gas-phase reaction AlH2(NEtMe) → AlH2 + NEtMe / a collision-limit estimate on CCSD(T)//PBE0-D3(BJ) (remark: not checked against measurements) / log10 of an upper bound on the high-pressure rate constant in s⁻¹ at 200 °C: -25.3 / log10 of an upper bound on the high-pressure rate constant in s⁻¹ at 300 °C: -17.6 / log10 of an upper bound on the high-pressure rate constant in s⁻¹ at 400 °C: -12.3
the gas-phase reaction Se(NH2)2 → Se(NH2) + NH2 / a collision-limit estimate on PBE0-D3(BJ) (remark: not checked against measurements) / log10 of an upper bound on the high-pressure rate constant in s⁻¹ at 200 °C: -6.4 / log10 of an upper bound on the high-pressure rate constant in s⁻¹ at 300 °C: -2.0 / log10 of an upper bound on the high-pressure rate constant in s⁻¹ at 400 °C: 1.0
gas-phase reaction GeH3(OEt) → GeH3 + OEt / a collision-limit estimate on ωB97M(2)//PBE0-D3(BJ) (remark: not checked against measurements) / log10 of an upper bound on the high-pressure rate constant in s⁻¹ at 200 °C: -21.7 / log10 of an upper bound on the high-pressure rate constant in s⁻¹ at 300 °C: -14.5 / log10 of an upper bound on the high-pressure rate constant in s⁻¹ at 400 °C: -9.6
gas-phase reaction Mo(iBu)F5 → MoF5 + iBu / a collision-limit estimate on CCSD(T)//PBE0-D3(BJ) (remark: not checked against measurements) / log10 of an upper bound on the high-pressure rate constant in s⁻¹ at 200 °C: 7.7 / log10 of an upper bound on the high-pressure rate constant in s⁻¹ at 300 °C: 10.0 / log10 of an upper bound on the high-pressure rate constant in s⁻¹ at 400 °C: 11.6
gas-phase reaction SnH(NMe2)3 → Sn(NMe2)3 + H / a collision-limit estimate on ωB97M-V//PBE0-D3(BJ) (remark: not checked against measurements) / log10 of an upper bound on the high-pressure rate constant in s⁻¹ at 200 °C: -15.3 / log10 of an upper bound on the high-pressure rate constant in s⁻¹ at 300 °C: -9.7 / log10 of an upper bound on the high-pressure rate constant in s⁻¹ at 400 °C: -5.8
gas-phase reaction Ag(iPr-amd) → Ag + iPr-amd, iPr-amd: N,N'-diisopropylacetamidinato / a collision-limit estimate on ωB97M-V//PBE0-D3(BJ) (remark: not checked against measurements) / log10 of an upper bound on the high-pressure rate constant in s⁻¹ at 200 °C: -6.2 / log10 of an upper bound on the high-pressure rate constant in s⁻¹ at 300 °C: -2.2 / log10 of an upper bound on the high-pressure rate constant in s⁻¹ at 400 °C: 0.7
the gas-phase reaction SnMe3(NHiPr) → SnMe3 + NHiPr / a collision-limit estimate on ωB97M-V//PBE0-D3(BJ) (remark: not checked against measurements) / log10 of an upper bound on the high-pressure rate constant in s⁻¹ at 200 °C: -13.2 / log10 of an upper bound on the high-pressure rate constant in s⁻¹ at 300 °C: -7.4 / log10 of an upper bound on the high-pressure rate constant in s⁻¹ at 400 °C: -3.3
the gas-phase reaction BH2(OEt) → BH2 + OEt / a collision-limit estimate on ωB97M-V//PBE0-D3(BJ) (remark: not checked against measurements) / log10 of an upper bound on the high-pressure rate constant in s⁻¹ at 200 °C: -45.7 / log10 of an upper bound on the high-pressure rate constant in s⁻¹ at 300 °C: -34.4 / log10 of an upper bound on the high-pressure rate constant in s⁻¹ at 400 °C: -26.4
the gas-phase reaction Si(NMe2)(OH)3 → Si(OH)3 + NMe2 / a collision-limit estimate on PBE0-D3(BJ) (remark: not checked against measurements) / log10 of an upper bound on the high-pressure rate constant in s⁻¹ at 200 °C: -24.7 / log10 of an upper bound on the high-pressure rate constant in s⁻¹ at 300 °C: -16.9 / log10 of an upper bound on the high-pressure rate constant in s⁻¹ at 400 °C: -11.5
gas-phase reaction TaEt4 → TaEt3 + Et / a collision-limit estimate on r2SCAN-D4//PBE0-D3(BJ) (remark: not checked against measurements; a ground state's spin is unsure) / log10 of an upper bound on the high-pressure rate constant in s⁻¹ at 200 °C: -9.9 / log10 of an upper bound on the high-pressure rate constant in s⁻¹ at 300 °C: -4.7 / log10 of an upper bound on the high-pressure rate constant in s⁻¹ at 400 °C: -1.2
the gas-phase reaction WHF5 → WF5 + H / a collision-limit estimate on ωB97M-V//PBE0-D3(BJ) (remark: not checked against measurements) / log10 of an upper bound on the high-pressure rate constant in s⁻¹ at 200 °C: -4.1 / log10 of an upper bound on the high-pressure rate constant in s⁻¹ at 300 °C: -0.4 / log10 of an upper bound on the high-pressure rate constant in s⁻¹ at 400 °C: 2.3
the gas-phase reaction Cr(PF3)4 → Cr(PF3)3 + PF3 / a collision-limit estimate on PBE0-D3(BJ) (remark: not checked against measurements; a ground state's spin is unsure) / log10 of an upper bound on the high-pressure rate constant in s⁻¹ at 200 °C: 8.6 / log10 of an upper bound on the high-pressure rate constant in s⁻¹ at 300 °C: 10.9 / log10 of an upper bound on the high-pressure rate constant in s⁻¹ at 400 °C: 12.5
gas-phase reaction SeCl(OEt) → SeCl + OEt / a collision-limit estimate on CCSD(T)//PBE0-D3(BJ) (remark: not checked against measurements) / log10 of an upper bound on the high-pressure rate constant in s⁻¹ at 200 °C: -7.4 / log10 of an upper bound on the high-pressure rate constant in s⁻¹ at 300 °C: -2.9 / log10 of an upper bound on the high-pressure rate constant in s⁻¹ at 400 °C: 0.3
the gas-phase reaction HfMe2 → HfMe + Me / a collision-limit estimate on CCSD(T)//PBE0-D3(BJ) (remark: not checked against measurements; spin-orbit coupling is treated only roughly) / log10 of an upper bound on the high-pressure rate constant in s⁻¹ at 200 °C: -16.1 / log10 of an upper bound on the high-pressure rate constant in s⁻¹ at 300 °C: -10.4 / log10 of an upper bound on the high-pressure rate constant in s⁻¹ at 400 °C: -6.4
gas-phase reaction TaCl2(NH2)3 → TaCl(NH2)3 + Cl / a collision-limit estimate on ωB97M(2)//PBE0-D3(BJ) (remark: not checked against measurements) / log10 of an upper bound on the high-pressure rate constant in s⁻¹ at 200 °C: -28.2 / log10 of an upper bound on the high-pressure rate constant in s⁻¹ at 300 °C: -20.2 / log10 of an upper bound on the high-pressure rate constant in s⁻¹ at 400 °C: -14.6
gas-phase reaction CH3I → CH2I + H / a collision-limit estimate on ωB97M-V//PBE0-D3(BJ) (remark: not checked against measurements) / log10 of an upper bound on the high-pressure rate constant in s⁻¹ at 200 °C: -29.3 / log10 of an upper bound on the high-pressure rate constant in s⁻¹ at 300 °C: -21.2 / log10 of an upper bound on the high-pressure rate constant in s⁻¹ at 400 °C: -15.4
gas-phase reaction HfF(NMe2)3 → Hf(NMe2)3 + F / a collision-limit estimate on ωB97M(2)//PBE0-D3(BJ) (remark: not checked against measurements) / log10 of an upper bound on the high-pressure rate constant in s⁻¹ at 200 °C: -57.8 / log10 of an upper bound on the high-pressure rate constant in s⁻¹ at 300 °C: -44.7 / log10 of an upper bound on the high-pressure rate constant in s⁻¹ at 400 °C: -35.5
gas-phase reaction NbCl5(AsH3) → NbCl5 + AsH3 / a collision-limit estimate on CCSD(T)//PBE0-D3(BJ) (remark: not checked against measurements) / log10 of an upper bound on the high-pressure rate constant in s⁻¹ at 200 °C: 12.9
gas-phase reaction NiCp2 → NiCp + Cp / a collision-limit estimate on r2SCAN-D4//PBE0-D3(BJ) (remark: not checked against measurements) / log10 of an upper bound on the high-pressure rate constant in s⁻¹ at 200 °C: -20.6 / log10 of an upper bound on the high-pressure rate constant in s⁻¹ at 300 °C: -13.5 / log10 of an upper bound on the high-pressure rate constant in s⁻¹ at 400 °C: -8.5
gas-phase reaction In(NMe2)(OiPr)2 → In(OiPr)2 + NMe2 / a collision-limit estimate on ωB97M-V//PBE0-D3(BJ) (remark: not checked against measurements) / log10 of an upper bound on the high-pressure rate constant in s⁻¹ at 200 °C: -5.7 / log10 of an upper bound on the high-pressure rate constant in s⁻¹ at 300 °C: -1.4 / log10 of an upper bound on the high-pressure rate constant in s⁻¹ at 400 °C: 1.7
the gas-phase reaction Cu(acnac) → Cu + acnac, acnac: 4-methylamino-3-penten-2-onato / a collision-limit estimate on ωB97M(2)//PBE0-D3(BJ) (remark: not checked against measurements) / log10 of an upper bound on the high-pressure rate constant in s⁻¹ at 200 °C: -22.4 / log10 of an upper bound on the high-pressure rate constant in s⁻¹ at 300 °C: -15.5 / log10 of an upper bound on the high-pressure rate constant in s⁻¹ at 400 °C: -10.6
gas-phase reaction BiMe2(NMe2) → BiMe2 + NMe2 / a collision-limit estimate on ωB97M(2)//PBE0-D3(BJ) (remark: not checked against measurements) / log10 of an upper bound on the high-pressure rate constant in s⁻¹ at 200 °C: -1.6 / log10 of an upper bound on the high-pressure rate constant in s⁻¹ at 300 °C: 2.0 / log10 of an upper bound on the high-pressure rate constant in s⁻¹ at 400 °C: 4.5
the gas-phase reaction Pb(NEtMe)4 → Pb(NEtMe)3 + NEtMe / a collision-limit estimate on PBE0-D3(BJ) (remark: not checked against measurements; at the collision or kT/h limit) / log10 of an upper bound on the high-pressure rate constant in s⁻¹ at 300 °C: 13.1 / log10 of an upper bound on the high-pressure rate constant in s⁻¹ at 400 °C: 13.1
gas-phase reaction ZnMe(OMe) → Zn(OMe) + Me / a collision-limit estimate on ωB97M-V//PBE0-D3(BJ) (remark: not checked against measurements) / log10 of an upper bound on the high-pressure rate constant in s⁻¹ at 200 °C: -17.4 / log10 of an upper bound on the high-pressure rate constant in s⁻¹ at 300 °C: -11.2 / log10 of an upper bound on the high-pressure rate constant in s⁻¹ at 400 °C: -6.9